Compound	Symmetry	Case	Functional	Electron affinity χ [eV]	expt.
anatase HfO$_{2}$	#141	(100) surface plane, 8.0 Å film	DFT-r2SCAN	2.2	HfO2 (phase not stated): electron affinity = 2.7 eV
wurtzite GaAs	P63mc	(10-10) surface, 14.0 Å film	DFT-PBE	4.2	GaAs (F-43m): electron affinity = 4.07 eV (300 K)